First-principles data

Compound & Case & Functional & Remark & Result \\
\hline
gas-phase dissociative ionization e⁻ + C7F8 → C7F7⁺ (SMILES F[C](F)c1c(F)c(F)c(F)c(F)c1F) + F + 2 e⁻ & parent molecule: octafluorotoluene & B2GP-PLYP-D3(BJ)//ωB97X-D3(BJ) & this method's mean absolute error is over its lab check's limit & thermochemical threshold energy at 0 K 12.45 eV \\
I⁻ production by DEA to gas-phase BF$_{2}$I with BF$_{2}$ as the neutral fragment & - & ωB97M-V//ωB97X-D3(BJ) & not checked against measurements & thermochemical threshold energy at 0 K 0.60 eV \\
SiO$_{2}$/Si(111) & O atom (bonded to 1 H at 0.96 Å and 1 Si at 1.62 Å with an angle of 118°; 4.5 Å into the amorphous SiO2 from the interface) in a stack & r2SCAN ΔSCF on HSE06 geometries & atoms' shifts narrowly missed their lab check; one small model of the interface & core-level O 1s binding-energy shift (relative to the mean line inside the amorphous SiO2) 0.42 eV \\
m-HfO$_{2}$($\bar{1}$11)-supported Pd_4 cluster (bare support) & most stable structure located, not reacted with the substrate & HSE06+D3(BJ)//r2SCAN+rVV10 & the same calculation in r2SCAN+rVV10 missed its lab check & binding energy per atom against isolated adatoms (positive if bound) 0.49 eV; binding energy per atom against free atoms (positive if bound) 2.40 eV; energy to split into adsorbed clusters of 2 and 2 atoms 1.74 eV \\
clean (10$\bar{1}$0) surface of AlN & surface Al atom (bonded to 3 N, and to O of the adsorbate; 0.1 Å below the adsorbate-free surface's top heavy atom) beside intact adsorbed EtOH, at a coverage of 1.08/nm² & HSE06 ΔSCF on r2SCAN+rVV10 geometries & its lab check passed, but had no case like this; at best metastable, as a reacted form is lower & core-level Al 2p3/2 binding-energy shift (relative to the substrate's own line) 0.66 eV \\
gaseous H2CS & name: thioformaldehyde & ωB97X-D3(BJ) & - & harmonic wavenumber (mode 1 of 6 in ascending order) 1013 cm-1; harmonic wavenumber (mode 2 of 6 in ascending order) 1054 cm-1; harmonic wavenumber (mode 3 of 6 in ascending order) 1140 cm-1; harmonic wavenumber (mode 4 of 6 in ascending order) 1511 cm-1; harmonic wavenumber (mode 5 of 6 in ascending order) 3104 cm-1; harmonic wavenumber (mode 6 of 6 in ascending order) 3189 cm-1 \\
one Ru adatom on Ru(0001) with substitutional Zn at x = 0.25 in the first atomic layer & - & r2SCAN+rVV10 & not checked against measurements; the slab's magnetism may be an artefact; the added element's arrangement is assumed & hopping diffusion barrier in the easiest direction 1.043 eV \\
clean NiSi(010) (Pnma setting, b the shortest axis) & surface Ni atom (bonded to 4 Si, and to C and Al of the adsorbate; 0.4 Å above the adsorbate-free surface's top heavy atom) beside intact adsorbed AlEt3, at a coverage of 0.89/nm² & r2SCAN+rVV10 & the thin slab distorts; the surface is metastable, as it has a lower form; at best metastable, as a reacted form is lower & shortest bond length Ni-Si 2.26 Å; longest bond length Ni-Si 2.44 Å; bond length Ni-C (to the adsorbate) 2.10 Å; bond length Ni-Al (to the adsorbate) 2.45 Å \\